AlB3N4 (Imm2, No. 44), pressure: 2 GPa / rev-vdW-DF2 / calculated bandgap 2.32 eV
β-diniobium nitride (P-31m, No. 162) / PBEsol / calculated bandgap 0.00 eV [observed: Nb2N (phase not stated): band gap = 0 eV (a metal, no gap)]